Calculated properties

Task: estimate the r2SCAN+rVV10 result for antipolar orthorhombic (Pbca) HfO2 with La on 6.25% of the cation sites and Nb on 6.25% of the cation sites (stress-free, one quasi-random Hf28La2Nb2O64 cell).
Answer: cell volume normalised by the number of cation sites 33.50 Å^3